First-principles data

## PtSn (P63/mmc), on the lattice of TiSn
rVV10 results
wavenumber of the lowest-lying optical phonon at the Brillouin zone centre (negative if imaginary): 38.81 1/cm

## SrCdH2O2F2 (Pm), with the lattice vectors of CaCdH2O2F2
r²SCAN results
wavenumber of the lowest-lying optical phonon at the Brillouin zone centre (negative if imaginary): 45.65 1/cm
⟨ε∞⟩: 2.615
direction-averaged n(0): 1.617

## A15 V3Ir, sheared by +1.5% between the [001] and [110] axes
PET-OMat-S (machine-learned potential) results
wavenumber of the lowest-lying optical phonon at the Brillouin zone centre (negative if imaginary): 130.2 1/cm

## ordered CuTe0.5S0.5 (Cmc21)
GGA-PBEsol results
wavenumber of the lowest-lying optical phonon at the Brillouin zone centre (negative if imaginary): 38.43 1/cm

## Pb2CdSnSe4 (R3m)
r²SCAN results
wavenumber of the lowest-lying optical phonon at the Brillouin zone centre (negative if imaginary): 34.75 1/cm

## magnesium metagermanate ilmenite, +3% biaxial (10-10) strain at constant perpendicular cell length
rigid-ion Morse (force field) results
wavenumber of the lowest-lying optical phonon at the Brillouin zone centre (negative if imaginary): 171.9 1/cm

## WSi (P4/nmm), +2% uniaxial deformation along [100]
GGA-PBEsol results
wavenumber of the lowest-lying optical phonon at the Brillouin zone centre (negative if imaginary): 168.2 1/cm

## LaAl2Sb (P4/mmm)
HSE results
wavenumber of the lowest-lying optical phonon at the Brillouin zone centre (negative if imaginary): -35.84 1/cm